DFT results

Ag3 Ca3 P1 Sb2 [P-6, No. 174] / AM05 (remark: doubtful: it includes the strain energy of another functional's geometry) / E_f -0.72 eV/atom
titanium diantimonide [I4/mcm, No. 140] / DFT (PBE) (remark: doubtful: it includes the strain energy of another functional's geometry) / E_f -0.38 eV/atom
CsKBa4As2Br4 [Imm2] / DFT (PBE) / E_f -1.64 eV/atom
Cd1 Hg1 S1 Te1 [R3m, No. 160] / r2SCAN meta-GGA / E_f -0.38 eV/atom
In1 Se4 V1 [Pmn21, No. 31], two-dimensional crystal, thickness 1 layer / vdW-DF-C09 (remark: doubtful: it includes the strain energy of another functional's geometry) / E_f -0.35 eV/atom
S3 Se2 Te3 W4 [Pm, No. 6] / r2SCAN+rVV10 / E_f -0.46 eV/atom
Hf1 Se4 Zr1 [C2/m, No. 12] / PET-OMAD-S+D3(BJ) (machine-learned potential) / E_f -1.31 eV/atom
MnP-type nickel monogermanide / DFT (PBEsol) / E_f -0.38 eV/atom
high tridymite (silicon(IV) oxide) / SevenNet-l3i5 (machine-learned potential) / E_f -2.79 eV/atom [experiment: SiO2 (tridymite): formation enthalpy -217.1 kcal/mol]
In2Te5 [Cmc21] / PBE+D3(BJ) / E_f -0.18 eV/atom [experiment: In2Te5 (phase not stated): formation enthalpy -175.3 kJ/mol (298.15 K)]
In2GaAl2Sb5 [R3m] / DFT (PBE) / E_f -0.13 eV/atom
Ga1 In1 O18 P6 [P1, No. 1] / DFT-LDA (remark: doubtful: it includes the strain energy of another functional's geometry) / E_f -2.34 eV/atom
Ga1 In1 S2 [R3m, No. 160] / r2SCAN meta-GGA (remark: doubtful: it includes the strain energy of another functional's geometry) / E_f -0.70 eV/atom
Cu1 In1 S1 Te1 [R3m, No. 160] / vdW-DF-cx (remark: doubtful: it includes the strain energy of another functional's geometry) / E_f -0.28 eV/atom
CdZnO2 [P3m1] / DFT (PBE) (remark: doubtful: it includes the strain energy of another functional's geometry) / E_f -1.16 eV/atom
O8 Si1 Sn3 [C2, No. 5] / DFT (PBE) (remark: doubtful) / E_f -1.68 eV/atom